r2SCAN+rVV10 predicts that HfO2, tetragonal, S.G. P42/nmc, 6.25% of cation sites occupied by Sn (epitaxially strained to the (111) plane of the polar phase at -2% biaxial strain, in its own lowest-energy orientation, single Hf30Sn2O64 SQS) (remark: the tetragonal cell is distorted, and is tetragonal only on average) has an average length of bonds to Sn of 2.075 Å.